We ran HSE on a (11-20) surface slab of RbCrVCl6 (with a thickness of about 9 Å) and found that its maximum site-projected spin moment is 3.244 μB. When an ultrathin sheet of CrSiTe3 in R-3 (number of layers: 2) is calculated with r2SCAN+D3(BJ), the maximum site-projected spin moment is 3.320 μB. When ordered USi0.5Ge0.5O4 in I-4 is calculated with GGA-PBEsol, the maximum site-projected spin moment is 1.659 μB. When a neutral vacancy on the oxygen sublattice (V_O) (site 3 of 8) in ScAlNb2O8 in Cm (cell size N_atoms = 36) is calculated with GGA-PBEsol (remark: doubtful: the result may have an error that comes from the set-up or the analysis), the maximum site-projected spin moment is 0.500 μB.